Calculated properties

WCl6(ads) on Si-terminated t-WSi2(112) (H precoverage = 7.2 nm⁻²), 1.24 nm² surface supercell; rev-vdW-DF2 (remark: the layer rearranges into a higher form than its reference, and a lower one may exist; a ligand has nearly left the adsorbed molecule); shortest bond from adsorbate Cl to surface Si 2.16 Å; longest W-Cl bond length within the adsorbate 2.77 Å